TiNi12In2Ga13 (space group F-43m)
functional: r2SCAN+rVV10
shear modulus: 44 GPa
Young's modulus: 119 GPa

CsMgTeBr (space group P21/c)
functional: r²SCAN
theoretical density: 3.90 g/cc
energy relative to competing phases: 47 meV per atom
crystal binding energy relative to isolated atoms: 2.99 eV atom⁻¹

TaW2 (space group P-3m1), dilute Cu solute
functional: r²SCAN
enthalpy of dissolution per Cu atom: 1.54 eV
Cu solution enthalpy at saturation: 1.54 eV
volume change per Cu solute atom: -3.8 Å3
excess of the dissolution enthalpy at saturation over its element-referenced value: 0.00 eV

TlTmHfSe4 (space group P-1)
functional: r2SCAN+rVV10
bulk modulus K: 34 GPa

strontium oxyorthosilicate (space group P4/ncc)
functional: HSE
calculated band gap: 5.65 eV

CaMn3O6 (space group P21/c)
functional: r2SCAN+U
largest atomic magnetic moment: 3.32 μB
J_s: 0.00 T
energetic preference for ferromagnetism over the lowest-lying alternative ordering: -13 meV per magnetic atom

BaNi8Al10 (space group P4/mmm), interstitial He atom (He_i)
functional: r²SCAN
remark: in a cell of 38 atoms
binding energy E_b of one inserted He atom: -0.41 eV
ΔV on adding one He atom: 1.7 Å3

yttrium scandium gallium garnet (space group Ibca)
functional: r²SCAN
total magnetic moment per atom: 0.00 μ_B/atom

Hf3SiO8 (space group I-42m)
functional: r²SCAN
theoretical density: 9.10 g/cc
energy relative to competing phases: 60 meV per atom
crystal binding energy relative to isolated atoms: 7.46 eV atom⁻¹

CsRbLiGaAs2 (space group Cmce)
functional: HSE06+D3
mean atomic volume: 25.7 A^3/atom

SnGe4Si5(1 1 2) surface (space group I-4)
functional: r²SCAN
surface energy: 1.27 J m⁻²

Mg5Pt6Pb (space group P4/nmm)
functional: r²SCAN
mean atomic volume: 17.1 A^3/atom

KCuU2V2O12 (space group P21/c)
functional: DD-r2SCANH with spin-orbit coupling
calculated band gap: 3.67 eV

(CH4)3(S6) (space group P1), ISPIN = 1
functional: r2SCAN+rVV10
theoretical density: 1.43 g/cc
crystal binding energy relative to isolated atoms: 3.48 eV atom⁻¹

Ti4Au4N3 (space group R-3m)
functional: r²SCAN
E_f: -1.17 eV atom⁻¹

Si3SbAs2 (space group C2/m)
functional: r2SCAN+D4
shear modulus: 20 GPa
Young's modulus: 49 GPa